DFT results

| Compound | Functional | Result |
|---|---|---|
| film of I-42d AgGaTe2(110) on P4_2/mnm TiO2(100) | r2SCAN+rVV10 | work of separation 0.474 J/m²; shortest distance across 1.95 Å; interface dipole -0.235 eV |
| P4_12_12 TeO2(101)/P4/nmm SrHCl(001) stack | r2SCAN+rVV10 with HSE06 band edges | valence offset (film less substrate) -0.479 eV; conduction offset (film less substrate) -1.39 eV |